{"formula": "the aqueous equilibrium [Ta(C2O4)(OH)3(H2O)] ⇌ [Ta(C2O4)(OH)4]⁻ + H⁺", "case": "ligand, in any protonation state: oxalate", "xc": "ωB97M-V/SMD//B3LYP-D4 with 12 explicit outer waters", "remark": "this method missed its lab check; the method's mean absolute error on like measurements is 1.6 log units", "acid dissociation constant (pKa) at 25 °C": -0.3, "standard free energy of reaction (ΔG°_r, 25 °C) [kJ mol⁻¹]": -1.7}